Mo3Pd (Pm-3n), on the lattice of Nb3Pd by HSE06 -> calculated band gap E<sub>g</sub> 0.00 eV
D022 Pt<sub>3</sub>V (No. 139), -2.4% biaxial strain in the (001) plane by r2SCAN -> calculated band gap E<sub>g</sub> 0.00 eV
hexagonal NiSrO<sub>3</sub>, at 6 GPa by HSE06 -> calculated band gap E<sub>g</sub> 3.03 eV
trigonal S (No. 154), at 1 GPa by HSE06+D3 -> calculated band gap E<sub>g</sub> 3.25 eV [experiment: S (Fddd) at ambient pressure: band gap 2.6 eV (300 K)]